Calculated properties

We ran MS2 on Co₂Zn₂Si (P-3m1) (at the lattice parameters of Co₂Al₂Si) and found that its near-Fermi-level density of states (DOS, window half-width ≈ 0.2 eV) is 0.557 states/eV per atom.
When Sr₂PtP (Amm2) is calculated with r2SCAN meta-GGA, the near-Fermi-level density of states (DOS, window half-width ≈ 0.2 eV) is 0.577 states/eV per atom, the average band velocity magnitude at E_F is 2.977 10⁵ m/s, the ħω_p (directional average) is 2.587 eV and the direction-averaged ρλ is 26.16 10⁻¹⁶ Ω m².
When Mg₃CdZn₂O₆ (P3m1) is calculated with TM (remark: doubtful: it includes the strain energy of another functional's geometry), the ΔE_f is -1.97 eV atom⁻¹.
We ran r2SCAN meta-GGA on alpha-SnS (Pnma) (+3% biaxial strain in the (100) plane, other dimensions held) and found that its mean distance to the closest neighbouring atom is 2.631 Å, its smallest first-neighbour distance of tin is 2.631 Å and its longest Sn–neighbour distance in the first coordination sphere is 2.667 Å.